DFT results

Compound	System	Method	Result
association complex formed by RhCl(CO)2 and Zn(C2H5)2 in the gas phase before they exchange ligands to yield Rh(C2H5)(CO)2 and Zn(C2H5)Cl	singlet state	ωB97X-D3(BJ)	r_Zn–Cl (bond formed during the reaction) 2.59 Å; Zn-Cl Mayer bond order (bond formed by the reaction) 0.26
gaseous ZnCl2(OH2)⁺	doublet, cation of: aquadichlorozinc	ωB97X-D3(BJ)	distance from central Zn to ligand Cl 2.187 Å; R_Zn–O 1.936 Å; Cl-Zn-Cl bond angle 78 deg; Cl-Zn-O bond angle 141 deg